1. zinc nickel phosphide ZnNiP (space group #216): GGA-PBEsol (remark: without LO-TO splitting) highest Γ-point phonon frequency 297 cm-1
2. radium telluride (space group #225): r2SCAN meta-GGA (remark: without LO-TO splitting) highest Γ-point phonon frequency 80 cm-1
3. silver indium tin antimonide Ag2InSnSb2 (space group #160), uniaxial strain ε = -1.5% along [0001]: r2SCAN meta-GGA (remark: without LO-TO splitting) highest Γ-point phonon frequency 139 cm-1
4. Cu2SnTe3 (space group Imm2), +2% biaxial strain in the (010) plane: r2SCAN meta-GGA (remark: without LO-TO splitting) highest Γ-point phonon frequency 181 cm-1
5. Zn3PBrI2 (space group #6): r2SCAN meta-GGA (remark: without LO-TO splitting) highest Γ-point phonon frequency 389 cm-1
6. MnAl12 (space group Im-3): SevenNet-l3i5 (machine-learned potential) (remark: without LO-TO splitting) highest Γ-point phonon frequency 323 cm-1
7. cobalt(III) bromide (space group #12), in the RhBr3 lattice: r²SCAN+rVV10 (remark: without LO-TO splitting) highest Γ-point phonon frequency 292 cm-1
8. CsGaC2S6 (space group #148): r2SCAN meta-GGA (remark: without LO-TO splitting) highest Γ-point phonon frequency 900 cm-1
9. BeCN2 (space group I-42d), at 12 GPa: r2SCAN meta-GGA (remark: without LO-TO splitting) highest Γ-point phonon frequency 2258 cm-1
10. MgO2 (space group Pa-3), +1.5% uniaxial strain along [001]: MACE-MPA-0 (machine-learned potential) (remark: without LO-TO splitting) highest Γ-point phonon frequency 761 cm-1
11. hafnium platinum sulfide Hf2PtS6 (space group #164): HSE06+D3 (remark: without LO-TO splitting) highest Γ-point phonon frequency 352 cm-1
12. Al2IBr (space group #12): rVV10 (remark: without LO-TO splitting) highest Γ-point phonon frequency 480 cm-1
13. In4AlNSb4 (space group R3m): GGA-PBEsol (remark: without LO-TO splitting) highest Γ-point phonon frequency 503 cm-1
14. palladium nickel germanide PdNiGe (space group #129), biaxially strained by +0.75% in the (110) plane: PET-OMAD-S (machine-learned potential) (remark: without LO-TO splitting) highest Γ-point phonon frequency 293 cm-1
15. AuMgCuZn intermetallic (space group #216): PET-OMat-S (machine-learned potential) (remark: without LO-TO splitting) highest Γ-point phonon frequency 248 cm-1
16. aluminum selenide (space group #9), biaxially strained by -1% in the (001) plane: GGA-PBEsol (remark: without LO-TO splitting) highest Γ-point phonon frequency 419 cm-1